Computed values

At the rev-vdW-DF2//r²SCAN+rVV10 level, the reaction Ru(PhEt)(Et-chd) → C16H21Ru* + H* (by C-H scission; Ru(PhEt)(Et-chd) = (1-ethyl-1,4-cyclohexadiene)(ethylbenzene)ruthenium) on bare Cu(111) surface (1.48 nm² cell) (remark: r2SCAN+rVV10 missed its lab check on barriers; a lower path may exist) shows a reaction barrier from the adsorbed state of 1.27 eV and an apparent barrier (transition state vs. separated reactants) of 0.34 eV. At the rev-vdW-DF2//r²SCAN+rVV10 level, the reaction Si(nPr)(OMe)3 → Si(nPr)(OMe)2* + OMe* (Si(nPr)(OMe)3 = trimethoxy(propyl)silane) on amorphous WO3 with 4.1 OH per nm² (a model of tungsten's native oxide) (1.46 nm² cell) (remark: r2SCAN+rVV10 missed its lab check on barriers; a higher saddle may lie on the way; an unconfirmed saddle; one patch of a glass that a learned potential made) shows a reaction barrier from the adsorbed state of 1.04 eV and an apparent barrier (transition state vs. separated reactants) of -0.10 eV. At the r²SCAN+rVV10 level, the reaction C4H7O* → C3H7* + CO* at a full inhibitor layer of butanal (bound by butanal → C4H7O* + ½ H2; 5.4 per nm²) on bare Pt(111) surface (1.67 nm² cell) (remark: this method missed its lab check on layers' densities and losses; the reference surface relaxed to a lower form) shows a barrier height of 1.68 eV. At the r²SCAN+rVV10 level, the reaction Mo(PhEt)2 → Mo(PhEt)* + PhEt (Mo(PhEt)2 = bis(ethylbenzene)molybdenum) on amorphous Si₂N₂O surface model with NH₂, OH and NH groups at respective areal densities of 1.7, 3.4 and 3.4 nm⁻² (1.18 nm² cell) (remark: this method missed its lab check on barriers; a lower path may exist; a spin crossing wasn't calculated; a structure isn't fully relaxed; crowded by its periodic images; its edge-sharing tetrahedra may be unusually reactive; one patch of a glass that a learned potential made; the products lie above the transition state; the saddle may be that of another motion; the slab has a lower form) shows a reaction barrier from the adsorbed state of 2.95 eV and an apparent barrier (transition state vs. separated reactants) of 1.99 eV.